First-principles data

interstitial H in amorphous Sn-Zn oxide (Sn:Zn = 1:1), Fermi level at the conduction band minimum, against ½H2 / HSE06 (remark: a learned potential made the glass; not checked against measurements; some of its traps are shallow in r2SCAN, and may ionise in a larger cell) / site-to-site standard deviation of the formation energy in charge state -1: 0.46 eV
single H trapped at an O vacancy in amorphous In–Sn–O with an In:Sn cation ratio of 1:1, Fermi level at the conduction-band minimum, relative to ½O<sub>2</sub> and ½H<sub>2</sub> / HSE06 (relaxed in HSE06) (remark: a learned potential made the glass; not checked against measurements; some of its traps are shallow in r2SCAN, and may ionise in a larger cell; at some sites another trap is over 1 eV lower) / site-to-site standard deviation of the formation energy in charge state -1: 0.83 eV
oxygen interstitial (O_i) in amorphous In<sub>2</sub>O<sub>3</sub>, E<sub>F</sub> at the CBM, referenced to ½O<sub>2</sub> / r2SCAN (remark: a learned potential made the glass; not checked against measurements, and a related check on crystals missed) / site-to-site standard deviation of the formation energy in charge state -2: 0.35 eV
an O vacancy in amorphous Al-Sn-Zn oxide (Al:Sn:Zn = 1:2:4), Fermi level at the conduction band minimum, against ½O2 / r2SCAN (remark: a learned potential made the glass; not checked against measurements) / site-to-site standard deviation of the formation energy in charge state +2: 0.74 eV / site-to-site standard deviation of the formation energy in charge state 0: 0.37 eV